Q: What does DFT (r2SCAN) give for HfTiFe [Imma, orthorhombic]?
A: The average volume per atom is 16.4 Å³ per atom.

Q: What does DFT (r2SCAN) give for Mo3NiPtN [P213, cubic]?
A: The average volume per atom is 12.7 Å³ per atom.